Calculations on alpha′-Ca(BH4)2 with hybrid DFT (HSE06) yield a calculated energy band gap of 6.67 eV.

With DFT-PBE, we obtain for nickeline (NiAs) an enthalpy of formation of -0.28 eV per atom. Measurements on NiAs (P63/mmc) find a formation enthalpy of -73.291 kJ/mol (single crystal, 298.15 K).

With DFT (r2SCAN), we obtain for Mg3Ru5PdSn3 (space group I-4m2, #119) a theoretical density of 9.20 g/cm3, an energy relative to competing phases of 15 meV/atom, a cohesive energy per atom of 4.45 eV per atom and a Fermi-level density of states of 0.69 per eV per atom.

With DFT (r2SCAN), we obtain for NaInSn (space group Pnma, #62) a magnetic moment of 0.00 Bohr magnetons per atom.

Calculations on Y4Bi2F (space group I4/mmm, #139) with DFT (r2SCAN) yield an atomic volume of 26.5 A^3/atom.

With r2SCAN+rVV10, we obtain for CsCd2Se3 (space group P2_1, #4) a first-step O2 uptake by mass of 6.9 %.

With DFT (r2SCAN), we obtain for CmNiOs (space group Imma, #74) an atomic volume of 16.9 A^3/atom.

Calculations on Co2S3 (space group R-3c, #167) with DFT (r2SCAN) yield a magnetic moment of 0.00 Bohr magnetons per atom.

With DFT-PBE, we obtain for Tl2Lu2CdTe5 (space group P3m1, #156) an enthalpy of formation of -0.87 eV per atom.

Calculations on BiNBr3 (space group F222, #22) with hybrid DFT (HSE06) yield a calculated minimum direct band gap of 3.62 eV.

With DFT (r2SCAN), we obtain for KAg2PS4 (space group I-42m, #121) a r2SCAN high-frequency relative permittivity of 5.47.

Calculations on CaBiO2Cl (space group P2_1/m, #11) with hybrid DFT (HSE06) yield a calculated minimum direct band gap of 4.60 eV.